Computed values

crystal & symmetry & method & result \\
\hline
CaNiGaSi & R3m & r2SCAN & N_3d(E$_{F}$) of Ca in states/(eV·Ca atom) 0.33; N_3d(E$_{F}$) of Ni in states/(eV·Ni atom) 0.36; N_4s(E$_{F}$) of Ga in states/(eV·Ga atom) 0.048; N_4p(E$_{F}$) of Ga in states/(eV·Ga atom) 0.36; N_3p(E$_{F}$) of Si in states/(eV·Si atom) 0.30 \\
Hf4CoSi & P4/mcc & r2SCAN & N_5d(E$_{F}$) of Hf in states/(eV·Hf atom) 1.03; N_3d(E$_{F}$) of Co in states/(eV·Co atom) 0.97; N_3p(E$_{F}$) of Si in states/(eV·Si atom) 0.16 \\
La₂FeCoGe₂C & Cm & r2SCAN & N_5d(E$_{F}$) of La in states/(eV·La atom) 0.33; N_4f(E$_{F}$) of La in states/(eV·La atom) 0.052; N_3d(E$_{F}$) of Fe in states/(eV·Fe atom) 0.45; N_3d(E$_{F}$) of Co in states/(eV·Co atom) 0.45; N_4s(E$_{F}$) of Ge in states/(eV·Ge atom) 0.014; N_4p(E$_{F}$) of Ge in states/(eV·Ge atom) 0.19 \\
Ca$_{3}$Y$_{3}$Si$_{4}$ & Amm2 & r2SCAN & N_3d(E$_{F}$) of Ca in states/(eV·Ca atom) 0.30; N_4d(E$_{F}$) of Y in states/(eV·Y atom) 0.65; N_3p(E$_{F}$) of Si in states/(eV·Si atom) 0.26 \\
BaLa$_{2}$NbN$_{4}$ & Cmcm & r2SCAN & N_5d(E$_{F}$) of Ba in states/(eV·Ba atom) 0.68; N_5d(E$_{F}$) of La in states/(eV·La atom) 0.63; N_4f(E$_{F}$) of La in states/(eV·La atom) 0.069; N_4d(E$_{F}$) of Nb in states/(eV·Nb atom) 0.51; N_2p(E$_{F}$) of N in states/(eV·N atom) 0.063 \\
LaMgCu$_{5}$ & Pnma & r2SCAN & N_5d(E$_{F}$) of La in states/(eV·La atom) 0.87; N_4f(E$_{F}$) of La in states/(eV·La atom) 0.12; N_3d(E$_{F}$) of Cu in states/(eV·Cu atom) 0.087 \\
Sc$_{3}$PdAuIn$_{3}$ & P$\bar{6}$ & r2SCAN & N_3d(E$_{F}$) of Sc in states/(eV·Sc atom) 0.82; N_4d(E$_{F}$) of Pd in states/(eV·Pd atom) 0.11; N_5d(E$_{F}$) of Au in states/(eV·Au atom) 0.074; N_5s(E$_{F}$) of In in states/(eV·In atom) 0.048; N_5p(E$_{F}$) of In in states/(eV·In atom) 0.36 \\
Na$_{2}$PdIn$_{8}$ & P4/mmm & r2SCAN & N_4d(E$_{F}$) of Pd in states/(eV·Pd atom) 0.16; N_5s(E$_{F}$) of In in states/(eV·In atom) 0.10; N_5p(E$_{F}$) of In in states/(eV·In atom) 0.33 \\
Hf$_{2}$Nb$_{3}$Si$_{4}$ & P2$_{1}$/c & r2SCAN & N_5d(E$_{F}$) of Hf in states/(eV·Hf atom) 0.38; N_4d(E$_{F}$) of Nb in states/(eV·Nb atom) 0.54; N_3p(E$_{F}$) of Si in states/(eV·Si atom) 0.075 \\
LaMgCu & P$\bar{6}$2m & r2SCAN & N_5d(E$_{F}$) of La in states/(eV·La atom) 1.50; N_4f(E$_{F}$) of La in states/(eV·La atom) 0.18; N_3d(E$_{F}$) of Cu in states/(eV·Cu atom) 0.075 \\
Y$_{3}$Rh$_{2}$In$_{4}$ & P$\bar{6}$ & r2SCAN & N_4d(E$_{F}$) of Y in states/(eV·Y atom) 0.66; N_4d(E$_{F}$) of Rh in states/(eV·Rh atom) 0.36; N_5s(E$_{F}$) of In in states/(eV·In atom) 0.030; N_5p(E$_{F}$) of In in states/(eV·In atom) 0.42 \\
TiTa$_{3}$Mn$_{8}$ & P3m1 & r2SCAN & N_3d(E$_{F}$) of Ti in states/(eV·Ti atom) 0.94; N_5d(E$_{F}$) of Ta in states/(eV·Ta atom) 0.91; N_3d(E$_{F}$) of Mn in states/(eV·Mn atom) 0.54 \\
Sc$_{4}$Ru$_{2}$PtSn & R$\bar{3}$m & r2SCAN & N_3d(E$_{F}$) of Sc in states/(eV·Sc atom) 0.20; N_4d(E$_{F}$) of Ru in states/(eV·Ru atom) 0.65; N_5d(E$_{F}$) of Pt in states/(eV·Pt atom) 0.25; N_5s(E$_{F}$) of Sn in states/(eV·Sn atom) 0.10; N_5p(E$_{F}$) of Sn in states/(eV·Sn atom) 0.18 \\
Sr$_{3}$Ni$_{2}$Cu$_{4}$P$_{6}$ & Immm & r2SCAN & N_4d(E$_{F}$) of Sr in states/(eV·Sr atom) 0.19; N_3d(E$_{F}$) of Ni in states/(eV·Ni atom) 0.65; N_3d(E$_{F}$) of Cu in states/(eV·Cu atom) 0.16; N_3p(E$_{F}$) of P in states/(eV·P atom) 0.42 \\
La4GeBi2 & I-42d & r2SCAN+rVV10 & N_5d(E$_{F}$) of La in states/(eV·La atom) 0.92; N_4f(E$_{F}$) of La in states/(eV·La atom) 0.080; N_4s(E$_{F}$) of Ge in states/(eV·Ge atom) 0.007; N_4p(E$_{F}$) of Ge in states/(eV·Ge atom) 0.12; N_6s(E$_{F}$) of Bi in states/(eV·Bi atom) 0.006; N_6p(E$_{F}$) of Bi in states/(eV·Bi atom) 0.094 \\
Zr$_{4}$Co$_{3}$Cu & Pmm2 & r2SCAN & N_4d(E$_{F}$) of Zr in states/(eV·Zr atom) 0.91; N_3d(E$_{F}$) of Co in states/(eV·Co atom) 0.44; N_3d(E$_{F}$) of Cu in states/(eV·Cu atom) 0.084 \\
In$_{8}$Ga$_{2}$Sn & C2/m & r2SCAN & N_5s(E$_{F}$) of In in states/(eV·In atom) 0.12; N_5p(E$_{F}$) of In in states/(eV·In atom) 0.30; N_4s(E$_{F}$) of Ga in states/(eV·Ga atom) 0.10; N_4p(E$_{F}$) of Ga in states/(eV·Ga atom) 0.31; N_5s(E$_{F}$) of Sn in states/(eV·Sn atom) 0.082; N_5p(E$_{F}$) of Sn in states/(eV·Sn atom) 0.44 \\
YNiSn$_{4}$ & Cmmm & r2SCAN & N_4d(E$_{F}$) of Y in states/(eV·Y atom) 0.45; N_3d(E$_{F}$) of Ni in states/(eV·Ni atom) 0.40; N_5s(E$_{F}$) of Sn in states/(eV·Sn atom) 0.048; N_5p(E$_{F}$) of Sn in states/(eV·Sn atom) 0.27 \\
Sr$_{2}$Sn$_{3}$Ge & Imm2 & r2SCAN & N_4d(E$_{F}$) of Sr in states/(eV·Sr atom) 0.27; N_5s(E$_{F}$) of Sn in states/(eV·Sn atom) 0.067; N_5p(E$_{F}$) of Sn in states/(eV·Sn atom) 0.30; N_4s(E$_{F}$) of Ge in states/(eV·Ge atom) 0.089; N_4p(E$_{F}$) of Ge in states/(eV·Ge atom) 0.28 \\
Nb$_{6}$NiRu$_{5}$ & C2/m & r2SCAN & N_4d(E$_{F}$) of Nb in states/(eV·Nb atom) 0.78; N_3d(E$_{F}$) of Ni in states/(eV·Ni atom) 0.42; N_4d(E$_{F}$) of Ru in states/(eV·Ru atom) 0.53 \\
Ca$_{2}$Pt$_{2}$ZnAl & Ibam & r2SCAN & N_3d(E$_{F}$) of Ca in states/(eV·Ca atom) 0.32; N_5d(E$_{F}$) of Pt in states/(eV·Pt atom) 0.19; N_3d(E$_{F}$) of Zn in states/(eV·Zn atom) 0.008; N_3p(E$_{F}$) of Al in states/(eV·Al atom) 0.62 \\
B2 CaPd & - & r2SCAN & N_3d(E$_{F}$) of Ca in states/(eV·Ca atom) 0.26; N_4d(E$_{F}$) of Pd in states/(eV·Pd atom) 0.14 \\
GaAl$_{5}$ & P$\bar{3}$m1 & r2SCAN & N_4s(E$_{F}$) of Ga in states/(eV·Ga atom) 0.14; N_4p(E$_{F}$) of Ga in states/(eV·Ga atom) 0.23; N_3p(E$_{F}$) of Al in states/(eV·Al atom) 0.24 \\
CaMnGe3 & P63/mmc & r2SCAN & N_3d(E$_{F}$) of Ca in states/(eV·Ca atom) 0.098; N_3d(E$_{F}$) of Mn in states/(eV·Mn atom) 0.38; N_4s(E$_{F}$) of Ge in states/(eV·Ge atom) 0.039; N_4p(E$_{F}$) of Ge in states/(eV·Ge atom) 0.17 \\
Rh$_{2}$Cu & P$\bar{3}$m1 & r2SCAN & N_4d(E$_{F}$) of Rh in states/(eV·Rh atom) 1.26; N_3d(E$_{F}$) of Cu in states/(eV·Cu atom) 0.27 \\
Ba$_{2}$Ag$_{4}$Zn$_{3}$In & P$\bar{4}$m2 & r2SCAN & N_5d(E$_{F}$) of Ba in states/(eV·Ba atom) 0.69; N_4d(E$_{F}$) of Ag in states/(eV·Ag atom) 0.034; N_3d(E$_{F}$) of Zn in states/(eV·Zn atom) 0.004; N_5s(E$_{F}$) of In in states/(eV·In atom) 0.036; N_5p(E$_{F}$) of In in states/(eV·In atom) 0.97 \\
Y$_{2}$IrCu$_{3}$Ge$_{4}$ & P$\bar{4}$m2 & r2SCAN & N_4d(E$_{F}$) of Y in states/(eV·Y atom) 0.50; N_5d(E$_{F}$) of Ir in states/(eV·Ir atom) 0.60; N_3d(E$_{F}$) of Cu in states/(eV·Cu atom) 0.11; N_4s(E$_{F}$) of Ge in states/(eV·Ge atom) 0.053; N_4p(E$_{F}$) of Ge in states/(eV·Ge atom) 0.26 \\
Ba$_{3}$Au$_{2}$In$_{7}$ & R$\bar{3}$m & r2SCAN & N_5d(E$_{F}$) of Ba in states/(eV·Ba atom) 0.58; N_5d(E$_{F}$) of Au in states/(eV·Au atom) 0.088; N_5s(E$_{F}$) of In in states/(eV·In atom) 0.063; N_5p(E$_{F}$) of In in states/(eV·In atom) 0.46 \\
La3AsS2 & Immm & r2SCAN+rVV10 & N_5d(E$_{F}$) of La in states/(eV·La atom) 0.62; N_4f(E$_{F}$) of La in states/(eV·La atom) 0.13; N_4s(E$_{F}$) of As in states/(eV·As atom) 0.002; N_4p(E$_{F}$) of As in states/(eV·As atom) 0.089; N_3p(E$_{F}$) of S in states/(eV·S atom) 0.050 \\
Y$_{6}$C$_{2}$OSe$_{3}$ & C2/m & r2SCAN & N_4d(E$_{F}$) of Y in states/(eV·Y atom) 0.56; N_2p(E$_{F}$) of C in states/(eV·C atom) 0.078; N_2p(E$_{F}$) of O in states/(eV·O atom) 0.047; N_4p(E$_{F}$) of Se in states/(eV·Se atom) 0.067 \\
Sr3In11 & Immm & r2SCAN & N_4d(E$_{F}$) of Sr in states/(eV·Sr atom) 0.35; N_5s(E$_{F}$) of In in states/(eV·In atom) 0.092; N_5p(E$_{F}$) of In in states/(eV·In atom) 0.28 \\
NbNiPt$_{6}$ & Fmmm & r2SCAN & N_4d(E$_{F}$) of Nb in states/(eV·Nb atom) 0.44; N_3d(E$_{F}$) of Ni in states/(eV·Ni atom) 1.29; N_5d(E$_{F}$) of Pt in states/(eV·Pt atom) 0.58 \\